r²SCAN run on CaFe2N3 [Cmc2_1, No. 36] finished: formation enthalpy = -0.4 eV atom⁻¹
r2SCAN+rVV10 run on KLaVO4 [P4/nmm] finished: formation enthalpy = -3.0 eV atom⁻¹